Calculated properties

## NbS4W in P2/m, no. 10
HSE06+D3(BJ) results
mean density of states in a window of roughly ±0.2 eV centred on EF: 0.352 states/eV per atom

## Ge6TiZr2 in C222, no. 21
GGA-PBEsol results
calculated electronic band gap: 0.00 eV

## MgPd4O8 in R-3m
r²SCAN results
volume per atom: 12.4 Å^3/atom

## FeMn in Cmmm, no. 65, (010) plane strained biaxially by -1.2%
MEAM (force field) results
volume per atom: 12.0 Å^3/atom

## Mg5Se4Te2Zn in P3m1, no. 156
PET-OMat-S (machine-learned potential) results
remark: without LO-TO splitting
highest-frequency Γ mode without LO–TO splitting: 313 cm-1

## BaCaHP in P6_3mc, no. 186
r²SCAN results
remark: doubtful
effective mass of electrons: 1.20 m₀

## CoMnZn2 in I4/mmm, no. 139, at 9 GPa
mBEEF results
mean density of states in a window of roughly ±0.2 eV centred on EF: 0.268 states/eV per atom
mean magnitude of the group velocity on the Fermi surface: 7.026 10⁵ m/s
spin polarization P close to the Fermi level: -13.45 %
maximum local spin moment: 3.542 Bohr magnetons

## MoNi9Bi2 in P4/mmm
LDA results
remark: doubtful: it includes the strain energy of another functional's geometry
ΔEf: 0.16 eV/atom

## Cd3HgTe4 in Pmm2
PET-OMat-S (machine-learned potential) results
ΔEf: -0.38 eV/atom

## FO4PW in C2/c, no. 15
r²SCAN results
shortest W–X distance (X in the first shell): 1.993 Å
maximum distance from W to its first-shell neighbors: 2.004 Å

## As2GaIn3Sb2 in Pm, no. 6
GGA-PBEsol results
cell length a: 7.600 Å
cell length b: 4.382 Å
unit-cell parameter c: 7.636 Å
crystal density: 5.592 g/cm^3
nearest-neighbor distance averaged over all atoms: 2.634 Å
interaxial angle β in the conventional cell: 109.4 °

## AlNb2W12 in I4/m, no. 87, +4.5% [110]/[001] shear strain
TASK results
mean density of states in a window of roughly ±0.4 eV centred on EF: 0.518 states/eV per atom